Computed values

Calculations on ordered Sn0.5Ge0.5S in Cm (-1.5% biaxial strain parallel to (001)) with r²SCAN (remark: doubtful: it relaxed to a cell whose proportions differ from the given one's by over 8%) yield an average of the two in-plane principal stresses (tension taken as positive) of -0.641 GPa.

With r²SCAN, we obtain for Mg2Sn3O5 in Imm2 (remark: doubtful: it includes the strain energy of another functional's geometry) an enthalpy of formation of -1.85 eV/atom.

Calculations on BaNi2As2 in C2/m (-1% biaxial strain parallel to (001)) with GGA-PBE yield an a-axis lattice constant of 12.33 Å, a b of 4.128 Å, a length of lattice vector c of 4.210 Å, a theoretical density of 6.634 g cm⁻³, a mean nearest-neighbor separation of 2.568 Å and a d_min(Ba–first shell) of 3.422 Å.

When Cs2NaScF6 (Fm-3m) is measured, a = 8.853 Å (cubic, perovskite-related). With GGA-PBEsol, we obtain for elpasolite Cs2NaScF6 in Fm-3m a theoretical density of 4.377 g cm⁻³, a mean nearest-neighbor separation of 2.280 Å, an a-axis lattice constant of 8.791 Å and a ⟨d⟩ from the Sc site to its 6 NNs of 2.029 Å.

With GGA-PBE, we obtain for YScInN3 in I4mm (+4.5% biaxial strain parallel to (110)) an a-axis lattice constant of 3.372 Å, a length of lattice vector c of 14.81 Å, a theoretical density of 5.752 g cm⁻³, a mean nearest-neighbor separation of 2.247 Å, a d_min(Sc–first shell) of 2.167 Å and a distance from Sc to its farthest first-shell neighbor of 2.496 Å.

Calculations on NbTi2C2Si in P-6m2 with r²SCAN yield a theoretical density of 5.407 g cm⁻³, a mean nearest-neighbor separation of 2.236 Å, an a-axis lattice constant of 3.107 Å, a length of lattice vector c of 17.69 Å and a ⟨d⟩ from the Nb site to its 3 NNs of 2.175 Å.

With r²SCAN, we obtain for CdNdPd in P-62m (remark: doubtful: it includes the strain energy of another functional's geometry) an enthalpy of formation of -0.69 eV/atom.

With GGA-PBE, we obtain for V6BiSb in P-6m2 a DOS within ~0.2 eV of E_F of 0.886 states/eV per atom.